Calculated properties

Task: estimate the r2SCAN meta-GGA result for Na2Ca2(CO3)3 (Amm2).
Answer: ⟨V_Bader⟩(Na) 8.2 Å^3, ⟨V_Bader⟩(Ca) 11.4 Å^3, ⟨V_Bader⟩(C) 3.3 Å^3 and ⟨V_Bader⟩(O) 15.1 Å^3

Q: What does r2SCAN meta-GGA give for Hf6FeSn2 (P-62m)?
A: The dNN(Hf–Fe) is 2.57 Å and the dNN(Hf–Sn) is 2.99 Å.

Task: estimate the r2SCAN meta-GGA result for SrPd2Zn (R-3m).
Answer: formation energy from the elements -0.67 eV atom⁻¹

Q: What does r2SCAN meta-GGA give for Cu10Hg3Zn2Sn5S20 (C2)?
A: The energy above hull (E_hull) is 8 meV/atom, the cohesive energy of the solid is 3.43 eV atom⁻¹, the density ρ is 5.22 g/cm3 and the ΔEf with SOC is -0.459 eV atom⁻¹.

Q: What does r2SCAN meta-GGA give for NaMgHgSb (F-43m)?
A: The energy separation ΔE to the next valence band is 0.80 eV.

Q: What does r2SCAN meta-GGA give for TiIrP (Pnma)?
A: The volume per atom is 13.8 A^3/atom.

Q: What does r2SCAN meta-GGA give for Mg3PdPt2 (P4/mmm)?
A: The ε2^inter(0.5 eV) is 14, the ε2^inter(0.75 eV) is 22, the ε2^inter(1 eV) is 25, the ε2^inter(1.25 eV) is 23, the ε2^inter(1.5 eV) is 19 and the ε2^inter(2 eV) is 13.

Q: What does r2SCAN+rVV10 give for Cs2LiTlBr5 (Cmc2_1)?
A: The dNN(Li–Br) is 2.41 Å, the dNN(Tl–Br) is 2.77 Å and the dNN(Cs–Br) is 3.54 Å.

Q: What does r2SCAN meta-GGA give for LaAuGaAl2 (Imm2)?
A: The ⟨V_Bader⟩(La) is 22.8 Å^3, the ⟨V_Bader⟩(Au) is 31.6 Å^3, the ⟨V_Bader⟩(Ga) is 20.4 Å^3 and the ⟨V_Bader⟩(Al) is 14.4 Å^3.

Q: What does r2SCAN meta-GGA give for PrZn3P3 (P6_3/mmc)?
A: The ⟨V_Bader⟩(Pr) is 19.7 Å^3, the ⟨V_Bader⟩(Zn) is 14.7 Å^3 and the ⟨V_Bader⟩(P) is 26.0 Å^3.

Q: What does r2SCAN meta-GGA give for La2IrZn2 (C2/m)?
A: The hyperbolic bandwidth is 0.00 eV and the ⟨ε2^inter⟩ (800–2500 nm) is 40.

Task: estimate the r2SCAN+rVV10 result for AuSn3Te4 (R3m).
Answer: ε2^inter(3 eV) 19 and ε2^inter(5 eV) 4.5